Simulation summary

crystal	symmetry	system	method	remark	result
Pt$_{3}$Si$_{5}$TiV	P3m1	$\mathrm{Ag_{Pt}}$ (site 3 of 3), 1 out of 9	r2SCAN	-	cell parameter a 3.883 Å; lattice parameter c 12.66 Å; average distance from the dopant site to its 8 nearest neighbors 2.579 Å; volumetric strain based on volume per atom 1.227 %
Cu$_{4}$LaPt	F-43m	$\mathrm{Ga_{Pt}}$, 1 out of 4	r2SCAN	-	cell parameter a 7.179 Å; average distance from the dopant site to its 16 nearest neighbors 3.014 Å; volumetric strain based on volume per atom 0.837 %
CoCu$_{4}$Pt$_{3}$	C2	-	r2SCAN	-	cell parameter a 5.341 Å; unit-cell edge length b 14.69 Å; lattice parameter c 3.705 Å; mass density 14.25 g/cm^3; mean nearest-neighbor separation 2.579 Å; average distance from Cu to its 12 nearest neighbors 2.646 Å
Ba$_{2}$CoO$_{6}$Pt	Fm-3m	$\mathrm{Zn_{Co}}$, 1 out of 4	r2SCAN	not the ground state	cell parameter a 8.033 Å; average distance from the dopant site to its 6 nearest neighbors 2.056 Å; volumetric strain based on volume per atom 0.886 %
BrFOSn$_{2}$	Cmme	-	HSE06	-	cell parameter a 5.684 Å; unit-cell edge length b 12.65 Å; lattice parameter c 5.742 Å; mass density 5.667 g/cm^3; mean nearest-neighbor separation 2.488 Å; separation of the closest pair of atoms 2.254 Å
AgGeLaTe$_{3}$	P2$_{1}$/m	-	r2SCAN	-	cell parameter a 8.844 Å; unit-cell edge length b 4.330 Å; lattice parameter c 9.685 Å
Si$_{2}$Ta$_{2}$Zr	P4/mbm	$\mathrm{W_{Zr}}$, 1 out of 6	r2SCAN	-	cell parameter a 6.830 Å; lattice parameter c 3.482 Å; average distance from the dopant site to its 4 nearest neighbors 2.644 Å; volumetric strain based on volume per atom -1.481 %
ScPt2Zn	P63/mmc	-	r2SCAN	-	cell parameter a 4.269 Å; lattice parameter c 8.596 Å; mass density 12.25 g/cm^3; mean nearest-neighbor separation 2.643 Å; separation of the closest pair of atoms 2.583 Å
BiSAt	P21/m	Te substituting for At, 1 in 8	r2SCAN+D3(BJ)	-	cell parameter a 7.009 Å; unit-cell edge length b 4.176 Å; lattice parameter c 7.329 Å; average distance from the dopant site to its 3 nearest neighbors 3.127 Å; volumetric strain based on volume per atom -2.497 %
Ag$_{5}$Au$_{5}$Ba$_{2}$	Pmmm	$\mathrm{Cs_{Ba}}$ (next to 12 Ag and 6 Au), doped with 12.5% cesium	r2SCAN	-	cell parameter a 4.573 Å; unit-cell edge length b 5.777 Å; lattice parameter c 10.25 Å; average distance from the dopant site to its 18 nearest neighbors 3.644 Å; volumetric strain based on volume per atom 0.556 %
USb2	P4/nmm	Pb substituting for Sb (8-fold site), 1 in 16	PBEsol	-	cell parameter a 4.265 Å; lattice parameter c 8.507 Å; average distance from the dopant site to its 8 nearest neighbors 3.147 Å; volumetric strain based on volume per atom 0.509 %
HfSn4Se10	P-3m1	Bi substituting for Sn (site 1 of 2), 25% Bi	r2SCAN+D3(BJ)	-	cell parameter a 3.830 Å; lattice parameter c 31.22 Å; average distance from the dopant site to its 6 nearest neighbors 2.839 Å; volumetric strain based on volume per atom 1.413 %
Mg4PdAl	I422	-	r2SCAN	-	cell parameter a 6.725 Å; lattice parameter c 5.185 Å; mass density 3.266 g/cm^3; mean nearest-neighbor separation 2.754 Å; separation of the closest pair of atoms 2.592 Å
Pt$_{5}$SSe$_{9}$	P3m1	-	r2SCAN+D3(BJ)	-	cell parameter a 3.710 Å; lattice parameter c 26.14 Å
CaP$_{2}$Rh$_{2}$	I4/mmm	$\mathrm{Pt_{Rh}}$, 1 out of 10	r2SCAN	-	cell parameter a 4.023 Å; lattice parameter c 9.676 Å; average distance from the dopant site to its 4 nearest neighbors 2.461 Å; volumetric strain based on volume per atom 0.513 %
Sc6AlN7	I4/mmm	C substituting for N (site 2 of 4), 14.3% C	r2SCAN	-	cell parameter a 3.172 Å; lattice parameter c 31.20 Å; volumetric strain based on volume per atom 1.880 %